GFN1-xTB (tight binding) run on zinc-blende aluminium phosphide (space group F-43m), -1.2% biaxial strain in the (110) plane finished: volume = 21.2 Å³/atom
DFT (PBEsol) run on Si3N2P2 (space group P21/m) finished: formation energy = -0.42 eV/atom